Calculated properties

the gas-phase dissociative ionization e⁻ + ZnMe(iBu) → Zn(iBu)⁺ + CH3 + 2 e⁻ | ωB97M-V//ωB97X-D3(BJ) (remark: not checked against measurements) | Eth (thermochemical, 0 K): 9.88 eV